DFT results

1. 3C-silicon carbide [F-43m], Si_C defect, 3C polytype, charge +1, spin 1/2, about Cs symmetry, nucleus: Si with 3 C at 1.86 to 1.88 Å and 1 Si at 2.16 Å, 2.16 Å from the atom with the most spin, mean of 2 alike: r2SCAN on HSE06 geometries (remark: the isotropic part lacks core polarization) ²⁹Si Fermi contact term 6.42 MHz, anisotropic ²⁹Si hyperfine constant b (A∥ = a + 2b) -2.60 MHz